Calculated properties

formula, case, method, remark, combined adsorption energy of the two reactant molecules before reaction (negative = exothermic) [eV]
OH-terminated α-quartz SiO₂(0001) (9.7 geminal silanols/nm²), "etch step (*O)2Si(OH)2 + HF(g) + HF(g) → (*O)2SiF(OH) + HF(g) + H2O(g) (HF replacing OH, with a second HF as the proton's relay), 1.44 nm² surface cell", ωB97M-V//r2SCAN+rVV10 with a CCSD(T) cluster correction, not checked against measurements, -0.90